Simulation summary

## Ag2Cr2S6Si in C2/m, (010)-oriented surface, 15.4 Å film
hybrid DFT (HSE06) results
remark: not the ground state
calculated band gap: 1.66 eV

## Bi2In2Te5S in Pm
SCAN+rVV10 results
E_form: -0.26 eV/atom